First-principles data

Crystal; Space group; Case; Functional; Remark; Result; observed
Ga3NP2 (1 0 0); I-4m2; thickness t = 3.6 Å; HSE06 hybrid DFT; -; "freestanding-film absorptance A(589 nm) 0.233 %; freestanding-film absorptance A(193 nm) 10.17 %"; -
CaMgPt2Al2; P-3m1; (10-10) surface, 15.2 Å film; DFT (PBEsol); -; WF 4.30 eV; -
Ba2AuInO4; P4/mmm; neutral Ba vacancy, 32-atom cell; DFT-LDA; doubtful: the moment doesn't fit the electron count, so bands are partly filled on this k-mesh; "total spin moment per cell 1.778 μ_B; maximum local spin moment 0.128 μ_B"; -
Sr3Zr2RuO9; P4/mmm; -; HSE06 hybrid DFT; doubtful; maximum local spin moment 1.592 μ_B; -
LaScBi2O6; R3; Sn_Bi (site 2 of 2), substitution level 1/6; DFT-LDA; doubtful: it includes the strain energy of another functional's geometry; substitution energy E_sub 0.07 eV; -
HfNbCN; P3m1; -; DFT (PBEsol); -; formation energy -1.17 eV/atom; -
Zr5Sn3Si; P63/mcm; As substituting for Si, 1 in 4; r2SCAN meta-GGA; -; "unit-cell edge length a 8.675 angstrom; lattice parameter c 5.895 angstrom; doped-site bond distance d_avg, averaged over the 8 nearest neighbours 2.782 angstrom; change in average atomic volume 0.300 %"; -
Mg7ZnO8; Cm; F_O (site 3 of 8), substitution level 1/32; r2SCAN meta-GGA; -; "unit-cell edge length a 21.18 angstrom; unit-cell edge length b 3.287 angstrom; lattice parameter c 5.693 angstrom; doped-site bond distance d_avg, averaged over the 4 nearest neighbours 2.149 angstrom; change in average atomic volume 1.156 %"; -
Ti2RhC; R-3m; S substituting for C, 1 in 7; DFT (PBEsol); -; mean density of states in a window of roughly ±0.4 eV centred on EF 0.649 states/eV per atom; -
TaV3Te8; R-3m; freestanding sheet, layer number N = 1; r²SCAN+D3(BJ); -; formation energy -0.33 eV/atom; -
Sr2ZnPAs (1 0 0); P21/m; thickness t = 21.1 Å; r²SCAN+rVV10; -; E_vac − E_VBM 3.17 eV; -
W2S3Te; P2/m; freestanding sheet, 3 layers thick; rev-vdW-DF2; -; average electron effective mass 0.57 m_0; -
Mg2In3; R-3m; -; DFT (PBEsol); doubtful: it relaxed to a cell whose proportions differ from the given one's by over 8%; mean density of states in a window of roughly ±0.4 eV centred on EF 0.392 states/eV per atom; -
Pb3O4; P42/mbc; Mn substituting for Pb (3-fold site), 1 in 12; PBEsol+DMFT; -; "maximum PM-phase persistent d-shell moment 3.847 μ_B; largest instantaneous d-shell moment m_inst 3.939 μ_B"; -
Rh3CuAl4; Pmmm; -; HSE06 hybrid DFT; -; mean density of states in a window of roughly ±0.4 eV centred on EF 0.288 states/eV per atom; -
Ba3SrTa2O9; P-3m1; Re substituting for Ta, 1 in 4; TASK; -; "total spin moment per cell 2.039 μ_B; maximum local spin moment 1.728 μ_B"; -
CsF2; I4/mmm; -; BLYP; -; mean density of states in a window of roughly ±0.4 eV centred on EF 0.584 states/eV per atom; -
Pt2NiZn; P4/mmm; Au substituting for Ni, 1 in 8; TM; -; "mean density of states in a window of roughly ±0.4 eV centred on EF 0.760 states/eV per atom; spin polarization P close to the Fermi level -22.48 %; total spin moment per cell 7.643 μ_B; maximum local spin moment 0.765 μ_B"; -
SnZnGe2O6 (0 1 0); C2/c; thickness t = 10.2 Å; HSE06 hybrid DFT; -; computed minimum direct energy gap 3.303 eV; -
YSiTe3; -; freestanding sheet; DFT-LDA; -; CBM depth below vacuum 4.94 eV; -
V8W; I4/mmm; -; HSEsol; -; mean density of states in a window of roughly ±0.4 eV centred on EF 1.044 states/eV per atom; -
Ir3Ni; Pmmm; (110) surface, 4.4 Å film; DFT (PBEsol); -; WF 5.43 eV; -
In2Ga3N5; Imm2; neutral Vac_Ga (site 2 of 2), 30 atoms/cell; optPBE-vdW; -; "total spin moment per cell 2.999 μ_B; maximum local spin moment 0.508 μ_B"; -
Ru3Co (0001); P63/mmc; thickness t = 8.3 Å; r2SCAN meta-GGA; -; WF 5.14 eV; -
ScCo2Sn; P4/mmm; -; AM05; -; total magnetic moment per atom 0.21 Bohr magnetons per atom; ScCo2Sn (Fm-3m): saturation moment per atom = 0.255 μB (at 4.2 or 5 K)
SrCF (0 1 0); C2/m; thickness t = 8.1 Å; r2SCAN meta-GGA; -; E_vac − E_VBM 4.80 eV; -
Y2Se2Te; Immm; -; r2SCAN meta-GGA; -; "GH 23.58 GPa; Hill-averaged Young's modulus 59.78 GPa; VRH Poisson's ratio 0.267; longitudinal sound speed in the polycrystalline material 3.945 km/s; S-wave velocity of the polycrystalline material 2.223 km/s; θD from the mean sound velocity 231.3 K"; -
Na2PtTe2; Cmc21; -; r²SCAN+SOC; -; average electron effective mass 0.51 m_0; -
2H-TaSe2; P63/mmc; Cu substituting for Ta, 1 in 8; DFT-LDA; doubtful: it includes the strain energy of another functional's geometry; substitution energy E_sub 2.95 eV; -
HgGeSe; Pmn21; -; HSE12; -; computed bandgap 0.00 eV; -
ZnGa4Al5; P-1; Sn_Ga (site 2 of 2), substitution level 1/20; r2SCAN meta-GGA; -; substitution energy E_sub 0.75 eV; -
IrAg2Zn5; C2/m; Pt substituting for Ir, 1 in 4; N12; -; mean density of states in a window of roughly ±0.4 eV centred on EF 0.293 states/eV per atom; -